First-principles data

At the DFT-r2SCAN level, rhombohedral Al10 Fe4 Ni5 [R-3m, rhombohedral] shows a magnetic moment of 0.00 μB per atom. At the r2SCAN+rVV10 level, rhombohedral Ba3 Cu3 Na1 P3 [R3m, rhombohedral] shows a calculated density of 4.69 g/cm3, an E_compound − E_competing phases of 123 meV/atom, a crystal binding energy relative to isolated atoms of 3.80 eV per atom and a N(E_F) of 0.30 per eV per atom. At the r2SCAN+rVV10 level, monoclinic Ag12 Cu10 I32 Li12 Se3 [P2, monoclinic] (remark: the magnetic order is undecided) shows a maximum local moment m_max of 0.12 μB, a saturation magnetization of 0.01 T, an absolute value of the spin polarization at E_F of 18 % and a magnetic energy difference ΔE = E_other − E_FM (lowest-energy other order) of 2 meV per magnetic atom. At the DFT-PBEsol level, tetragonal N4 Ti5 [I4/m, tetragonal] shows a calculated density of 5.30 g/cm3, an E_compound − E_competing phases of 15 meV/atom and a N(E_F) of 0.59 per eV per atom. According to DFT-r2SCAN, tetragonal Cs1 Rh28 Te4 [P4/mmm, tetragonal] has a formation enthalpy of -0.11 eV per atom. At the DFT-r2SCAN level, the monoclinic Mg1 O6 Si2 Sr1 (010) surface [C2/c, monoclinic] shows a surface energy of 1.00 J m-2. According to DFT-r2SCAN, cubic Ga1 Li1 Ru1 Sn1 [F-43m, cubic] has a calculated density of 7.99 g/cm3, an E_compound − E_competing phases of 129 meV/atom, a crystal binding energy relative to isolated atoms of 3.72 eV per atom and a N(E_F) of 0.59 per eV per atom. At the DFT-r2SCAN level, monoclinic Ba2 Cs1 Li1 Nb2 O10 Ti1 [C2/m, monoclinic] shows a magnetic moment of 0.00 μB per atom. According to r2SCAN+rVV10, CuAlBr4 [Pna21] has a shear modulus μ of 9 GPa and an E of 23 GPa. At the DFT-r2SCAN level, Nb2Co2AlSb [P-4m2] shows a shear modulus μ of 95 GPa and an E of 240 GPa. According to DFT-HSE06, monoclinic Be2 Cd1 O4 Zn1 [Pc, monoclinic] has a theoretical smallest valence-to-conduction band separation at the same k-point of 3.81 eV. At the r2SCAN+rVV10 level, triclinic I1 In7 Mo1 Sb15 Sn4 Zn4 [P1, triclinic] shows a magnetic moment of 0.00 μB per atom.